Simulation summary

formula, symmetry, method, result
Br1 Cl4 I1 K2 S1, I4, r2SCAN meta-GGA, average high-frequency dielectric constant 4.004; directionally averaged long-wavelength refractive index 2.001
Cu3 La2 O6 Y1, C2/m, r2SCAN meta-GGA, highest Γ-point phonon frequency of the simulation cell 663.5 cm-1; alloy formation enthalpy from the R-3m parent compounds LaCuO2 and YCuO2 8.320 meV atom⁻¹
Al1 Ga3 N1 Sb3, Cm, r2SCAN meta-GGA, min. optical phonon freq. at Γ (imag. as negative) -135.0 cm-1
C1 Ga1 La1 Ti2, P4/mmm, PET-OMat-S (machine-learned potential), G_Hill 47.53 GPa; polycrystalline Young's modulus (Hill) 122.5 GPa; elastic stiffness constant C11 201.9 GPa; elastic stiffness constant C12 94.73 GPa; elastic stiffness constant C13 25.84 GPa; elastic stiffness constant C33 186.8 GPa